First-principles data

[CCSD(T)//ωB97X-D3(BJ)] the gas-phase dissociation NbOF2 → NbF2 + O (remark: not checked against measurements; some of this molecule's thresholds have a large triples correction): bond cleavage energy at 0 K = 7.33 eV